Calculations on monoclinic magnesium mercury sulfide MgHg2S3 (space group Cc, No. 9) with HSE yield an average electron effective mass of 0.16 m₀.

With N12, we obtain for rhombohedral francium barium lead fluoride Fr2BaPbF6 (space group R3, No. 146) a cell volume per atom of 23.8 Å^3/atom.

Calculations on LaPdMnGe2 (space group I-4m2) (+2% biaxial strain in the (110) plane, other dimensions held) with SevenNet-0 (machine-learned potential) yield a lowest optical phonon frequency at Γ (imaginary shown as negative) of 57.34 cm-1.

Calculations on FrYSe2 (space group R-3m) with r²SCAN yield a lowest optical phonon frequency at Γ (imaginary shown as negative) of 47.50 cm-1, an average electronic part of the relative permittivity of 5.152, a directionally averaged long-wavelength refractive index of 2.270 and a n_e − n_o of -0.121.

Calculations on InHfSb (space group P4/nmm) with WC yield an electronic DOS in a window of about ±0.2 eV centered on the Fermi energy of 0.365 states/eV per atom.

Calculations on rhombohedral ordered Sn0.5Ge0.5 (space group R-3m, No. 166) (+2% biaxial strain parallel to (0001)) with r²SCAN yield a cell volume per atom of 30.0 Å^3/atom.

With r²SCAN, we obtain for Ta5W3 (space group Cmmm) an electronic DOS in a window of about ±0.2 eV centered on the Fermi energy of 0.864 states/eV per atom.

Calculations on HfSnO4 (space group Cmmm) (-0.5% biaxial strain in the (001) plane) with SevenNet-0 (machine-learned potential) yield a total energy per atom referenced to zero strain of 0.600 meV/atom and a mean biaxial stress (tension positive) of -1.532 GPa.